According to EV93, a neutral Mo-site vacancy (site 1 of 2) in NbMo₂ReS₈ (Pmm2) (24-atom host supercell) has an electronic DOS in a window of about ±0.4 eV centered on the Fermi energy of 0.602 states/eV per atom.
According to DFT (r2SCAN), InGa₄N₄Sb (Imm2) has an electronic DOS in a window of about ±0.4 eV centered on the Fermi energy of 0.093 states/eV per atom.
At the DFT (LDA) level, MgSnGeO3 (Cm) shows a reciprocal of the direction-averaged inverse hole effective mass of 1.345 m₀.
According to rMS-RPBEl, a neutral B-on-Ru antisite in Mg3Ru3Ga2B (P-62m) (27-atom cell, from the pure elements) (remark: doubtful: it includes the strain energy of another functional's geometry) has an energy of formation of 1.41 eV.
Measurements on undoped SrCu2SiS4 (trigonal) find a band gap of 3.04 eV. At the hybrid DFT (HSE06) level, Sb incorporated on the Si sublattice in SrCu₂SiS₄ (I-42m) (1 out of 4) shows a calculated largest eigenvalue gap in the neighborhood of the Fermi level of 1.630 eV and a calculated energy gap between occupied and unoccupied states of 0.000 eV.
According to SevenNet-l3i5 (machine-learned potential), a neutral As-site vacancy (site 3 of 4) in In₅AlAs₆ (R3) (48-atom supercell, referenced to the pure elements) has an energy of formation of 1.64 eV.
According to DFT (LDA), a neutral Y-site vacancy (next to 7 Ga and 1 Zn) in Y₃ZnGa₂ (P-3m1) (36-atom supercell, referenced to the pure elements) (remark: doubtful: it includes the strain energy of another functional's geometry) has an energy of formation of 2.08 eV.
At the hybrid DFT (HSE06) level, SnGe₂(110) (Imma) (H-terminated 8.0 Å slab) shows a calculated band gap of 1.95 eV.
At the HSEsol level, a (11-20)-cut slab of PdAuCuSn₂ (around 9 Å in thickness, indices relative to the ordered structure's axes, outermost Sn exchanged for Bi) shows an electronic DOS in a window of about ±0.2 eV centered on the Fermi energy of 0.275 states/eV per atom.
At the DFT (r2SCAN) level, Ti incorporated on the Sc sublattice in scandium oxyfluoride (Fddd) (1 out of 8) shows a total magnetization of the cell of 1 μB and a largest local magnetic moment (spin contribution) of 0.760 μB.
At the DFT (LDA) level, Sb incorporated on the Sn sublattice (next to 2 Bi, 6 Sc and 4 Sn) in Sc₂Sn₃Bi (I4₁/amd) (1 out of 12) shows an electronic DOS in a window of about ±0.4 eV centered on the Fermi energy of 0.469 states/eV per atom.
At the PET-OMAD-S (machine-learned potential) level, Ca₄Ag₂BiSbS₈ (C2/m) shows a formation enthalpy of -1.16 eV/atom.
At the DFT (LDA) level, a (11-20)-cut slab of WTi₂VC₄ (roughly 8 Å in thickness, outermost Ti sites occupied by Ta) shows an E_vac − EF of 4.40 eV.
According to r2SCAN+SOC, Mg₂Pd₈Zn (P4/mmm) (remark: doubtful: it includes the strain energy of another functional's geometry) has a formation enthalpy of -0.38 eV/atom.
According to hybrid DFT (HSE06), a (101)-cut slab of PtGaSi (around 10 Å in thickness, indices relative to the ordered structure's axes, outermost Ga exchanged for Al) (remark: doubtful) has an electronic DOS in a window of about ±0.2 eV centered on the Fermi energy of 0.395 states/eV per atom.
At the rev-vdW-DF2 level, Na₃Tl₂Br₅ (C2/m) shows a calculated band gap of 3.39 eV.
At the hybrid DFT (HSE06) level, HfRhNiSn(110) (F-43m) (9.0 Å thick film) shows a calculated band gap of 0.00 eV.
At the DFT (LDA) level, NbMoSeTe₃ (P3m1) shows an electronic DOS in a window of about ±0.4 eV centered on the Fermi energy of 0.572 states/eV per atom and a largest local magnetic moment (spin contribution) of 0.000 μB.
At the HISS level, Ba2AgO3 (Immm) shows an electronic DOS in a window of about ±0.4 eV centered on the Fermi energy of 0.081 states/eV per atom, a Voigt–Reuss–Hill shear modulus of 42.32 GPa, an aggregate Young's modulus Y (VRH) of 109.9 GPa and a VRH Poisson's ratio of 0.298.
At the DFT (PBEsol) level, Hf₂CrRh(110) (P4/mmm) (6.8 Å thick film) shows an E_vac − EF of 4.22 eV.
According to DFT (PBEsol), KGeH3 (P21/m) has a formation enthalpy of -0.15 eV/atom.
According to N12, silicon(311) (H-terminated 13.1 Å slab) has an IP of 4.63 eV.
According to hybrid DFT (HSE06), Rh₂ZnPdBi₈ (I4/mmm) (remark: doubtful) has an electronic DOS in a window of about ±0.4 eV centered on the Fermi energy of 0.285 states/eV per atom and an energy relative to the composition-weighted average of RhPdBi₄ and RhZnBi₄ in their P4/mmm forms of -17.84 meV/atom.
At the hybrid DFT (HSE06) level, Cl incorporated on the Se sublattice (site 5 of 6) in Rb₂ZnP₂Se₆ (P-1) (1 out of 24) shows a calculated largest eigenvalue gap in the neighborhood of the Fermi level of 1.463 eV, a calculated energy gap between occupied and unoccupied states of 1.136 eV, a total magnetization of the cell of 1 μB and a largest local magnetic moment (spin contribution) of 0.241 μB.